CaV2O6 (calcium vanadium oxide) (space group C2/m), (010) face, 5.5-Å-thick slab / PBE / γ_surf: 0.30 J m⁻²
Mn3Pt intermetallic (space group P63/mmc), (0001) face, 4.0-Å-thick slab / PBEsol (remark: doubtful: it includes the strain energy of another functional's geometry) / γ_surf: 2.84 J m⁻²
AlN (aluminum nitride) (space group F-43m), (110) face, 4.6-Å-thick slab / PBE (remark: doubtful: it includes the strain energy of another functional's geometry) / γ_surf: 2.38 J m⁻²
Ta2VC3 (tantalum vanadium carbide) (space group I4/mmm), (110) face, 8.8-Å-thick slab / LDA (remark: doubtful: it includes the strain energy of another functional's geometry) / γ_surf: 2.00 J m⁻²
strontiofluorite (SrF2), (111) face, 13.5-Å-thick slab / PBEsol (remark: doubtful: it includes the strain energy of another functional's geometry) / γ_surf: 0.41 J m⁻² [observed: surface energy = 0.356 J/m² (single crystal, (111) face, cleavage)]
Ag2CuSn intermetallic (space group P21/m), (010) face, 4.6-Å-thick slab / PBEsol / γ_surf: 0.87 J m⁻²
MgTiO3 (magnesium titanium oxide) (space group C2/m), (001) face, 11.8-Å-thick slab / PBE / γ_surf: 0.73 J m⁻²
Mo (space group Im-3m), (110) surface, 6.6 Å film / LDA / γ_surf: 3.37 J m⁻² [observed: Mo (Im-3m): mean surface energy = 1.96 J/m² (at melting point)]
ScCu2AlO4 (scandium copper aluminum oxide) (space group P-3m1), (11-20) face, 7.5-Å-thick slab / rigid-ion Morse (force field) / γ_surf: 1.09 J m⁻²
B2 AlPt (space group Pm-3m), (110) face, 10.8-Å-thick slab / EAM (force field) / γ_surf: 1.36 J m⁻²
ferruccite (NaBF4), (001) face, 3.5-Å-thick slab / PBEsol (remark: doubtful: it includes the strain energy of another functional's geometry) / γ_surf: 0.13 J m⁻²
CoIr2 intermetallic (space group P-3m1), (0001) face, 19.1-Å-thick slab / RPBE (remark: doubtful: it includes the strain energy of another functional's geometry) / γ_surf: 1.61 J m⁻²
VMoN2 (vanadium molybdenum nitride) (space group P-3m1), (10-10) face, 7.2-Å-thick slab / r2SCAN / γ_surf: 2.36 J m⁻²
Na2MnN2 (space group P-3m1), (11-20) surface, 4.5 Å film / PBEsol / γ_surf: 0.20 J m⁻²
ZrSiTe (space group P4/nmm), (100) face, 9.3-Å-thick slab / PET-OMAD-S (machine-learned potential) / γ_surf: 1.47 J m⁻²
CdZn2S2Se (space group I-4m2), (100) face, 9.9-Å-thick slab / PBEsol+D3(BJ) (remark: doubtful: it includes the strain energy of another functional's geometry) / γ_surf: 0.68 J m⁻²
IrCoGeSi (space group P21), (001) face, 9.6-Å-thick slab / PBE / γ_surf: 1.39 J m⁻²
Co2PBr (space group P-6m2), (11-20) face, 8.0-Å-thick slab / LDA (remark: doubtful: it includes the strain energy of another functional's geometry) / γ_surf: 1.32 J m⁻²
Mo2Cr intermetallic (space group I4/mmm), (110) face, 6.5-Å-thick slab / WC (remark: doubtful: it includes the strain energy of another functional's geometry) / γ_surf: 3.14 J m⁻²
Ga2NAs (space group P3m1), (11-20) face, 5.4-Å-thick slab / RPBE (remark: doubtful: it includes the strain energy of another functional's geometry) / γ_surf: 0.19 J m⁻²
MgV2O6 (magnesium vanadium oxide) (space group C2/m), (110) face, 9.8-Å-thick slab / PBE (remark: doubtful: it includes the strain energy of another functional's geometry) / γ_surf: 0.49 J m⁻²
KCdSb (potassium cadmium antimonide) (space group P4/nmm), (100) face, 11.9-Å-thick slab / RPBE / γ_surf: 0.31 J m⁻²
Ni (space group Fm-3m), (111) face, 12.2-Å-thick slab / RPBE (remark: doubtful: it includes the strain energy of another functional's geometry) / γ_surf: 1.70 J m⁻² [observed: Ni (fcc, Fm-3m): mean surface energy = 2.27 J/m² (best value, extrapolated to 0 K)]
BeZrB (beryllium zirconium boride) (space group P-6m2), (11-20) face, 5.1-Å-thick slab / PET-MAD-S 1.6 (machine-learned potential) / γ_surf: 3.02 J m⁻²
In2SbAs (space group Cm), (010) face, 20.1-Å-thick slab / PET-MAD-S 1.6 (machine-learned potential) / γ_surf: 0.49 J m⁻²
CsAgF3 (space group I4/mcm), (100) surface, 9.5 Å film / WC (remark: doubtful: it includes the strain energy of another functional's geometry) / γ_surf: 0.35 J m⁻²
RuRhCo2 intermetallic (space group P4/mmm), (110) face, 5.6-Å-thick slab / MACE-MPA-0 (machine-learned potential) / γ_surf: 2.45 J m⁻²
Mn3Sn intermetallic (space group P63/mmc), (0001) face, 6.5-Å-thick slab / SevenNet-l3i5 (machine-learned potential) / γ_surf: 1.15 J m⁻²
Fe2Co5 intermetallic (space group C2/m), (100) face, 11.8-Å-thick slab / EAM (force field) / γ_surf: 2.20 J m⁻²
LaCu2InO4 (lanthanum copper indium oxide) (space group C2/m), (010) face, 7.3-Å-thick slab / LDA (remark: doubtful: it includes the strain energy of another functional's geometry) / γ_surf: 0.75 J m⁻²
Ni2CuAl intermetallic (space group Pmm2), (110) face, 6.2-Å-thick slab / PBE (remark: doubtful: it includes the strain energy of another functional's geometry) / γ_surf: 1.37 J m⁻²
marcasite CrSb2, (001) face, 4.7-Å-thick slab / PBEsol (remark: not the ground state) / γ_surf: 0.86 J m⁻²